Computed values

## Ga8O11F2 [C2/m]
r2SCAN+rVV10 results
cell volume per atom: 12 Å3/atom

## Pb3TiO5 [Pmc21]
r2SCAN, of the electrons alone, at long wavelengths results
n: 2.406
refractive index anisotropy (Δn): 0.120

## divanadium pentoxide [C2/m]
r2SCAN+D4 results
shear modulus: 38 GPa
modulus of elasticity: 97 GPa

## Ba3SrTe2Se2 [R-3m]
HSE06 results
calculated lowest direct bandgap: 2.70 eV
calculated band gap in the presence of spin-orbit coupling: 2.05 eV

## molybdenum(IV) telluride(0001) [R32]
r2SCAN+D4 results
γ_surf: 0.1 J/m^2

## CoOsGe2 [P21]
r2SCAN results
maximum local magnetic moment: 1.26 μ_B
μ_0M_s: 0.00 T
energy by which FM order is favored over the best competing order: -12 meV per magnetic atom

## caustic potash [P21/c]
r2SCAN results
D_calc: 2.29 g/cm³
decomposition energy ΔEd (compound minus competing phases): -184 meV atom⁻¹
E_coh: 3.45 eV atom⁻¹
observed: KOH (P21/m): cohesive energy 980.82 kJ/mol (298 K); KOH (α, P21/m): density 2.12 g/cm³ (298 K)

## Ag2GeTeS2 [Imm2], V_Ge[0] defect
r2SCAN+rVV10 results
vacancy-induced Δμ_tot: 0.00 μ_B

## Rb4InHf2ZrSbO12 [P3m1]
G0W0 with spin-orbit coupling results
calculated E_gap: 5.4 eV

## Ba2TiO3(O2) [P212121]
r2SCAN results
formation energy from the elements: -2.9 eV atom⁻¹

## PbCd2Zn4In8Se20 [P1]
r2SCAN+rVV10 results
cell volume per atom: 27 Å3/atom

## Zr16Ge16Sb5As2Te9 [P2]
r2SCAN results
D_calc: 7.36 g/cm³
decomposition energy ΔEd (compound minus competing phases): 26 meV atom⁻¹
E_coh: 4.79 eV atom⁻¹
DOS at the Fermi level: 0.23 per eV per atom

## Pd2HfGa(20-21) [P63/mmc]
PBEsol results
WF: 4.3 eV

## Laves phase CsBi2 [Fd-3m]
r2SCAN+rVV10 results
shear modulus: 13 GPa
modulus of elasticity: 33 GPa

## potarite (PdHg) [P4/mmm], (101) surface plane
PET-MAD, on structures that it relaxed and DFT didn't results
remark: on (101), nearest to Pd
Ea(H2O(g) dissociative adsorption, MLIP//MLIP): 1.26 eV
dissociation barrier of adsorbed H2O (MLIP, on MLIP-relaxed structures): 1.48 eV
transition-state energy for H2O dissociation (MLIP energies and geometries): 1.26 eV
E_ads(dissociated H2O, adjacent fragments, MLIP//MLIP): 0.73 eV

## Zr2N2Te [P63/mmc]
HSE06 results
cell volume per atom: 16 Å3/atom

## MgAuGa2 [P63mc], NM calculation
r2SCAN results
formation energy from the elements: -0.2 eV atom⁻¹

## CsBiO2 [Pbcm]
r2SCAN+rVV10 results
D_calc: 6.49 g/cm³
decomposition energy ΔEd (compound minus competing phases): 43 meV atom⁻¹

## Ca2HfO4 [Pbam]
HSE06 results
calculated lowest direct bandgap: 5.47 eV

## RbMo5O8 [C2/m]
r2SCAN+U results
magnetic moment per atom: 0.0 μ_B/atom

## CsHf24Sb20Te8 [P-6m2]
r2SCAN+rVV10 results
magnetic moment per atom: 0.0 μ_B/atom

## magnesium silicon nitride [Pmc21]
r2SCAN results
formation energy from the elements: -1.3 eV atom⁻¹

## LaAl2N3 [Cmc21]
HSE06 results
formation energy from the elements: -1.4 eV atom⁻¹

## magnesium orthogermanate [P4122]
HSE06 results
calculated lowest direct bandgap: 5.72 eV
calculated band gap in the presence of spin-orbit coupling: 5.70 eV
D_calc: 4.28 g/cm³
decomposition energy ΔEd (compound minus competing phases): 19 meV atom⁻¹
observed: Mg2GeO4 (olivine, Pnma): density 4.018 g/cm³ (298 K); Mg2GeO4 (spinel, Fd-3m): optical gap 5.1 eV (film, spectroscopic ellipsometry)